MS-PBEl predicts that Zr6HfC2N5 (Imm2) has a density of states N(E) averaged over approximately E_F ± 0.4 eV of 0.271 states/eV per atom.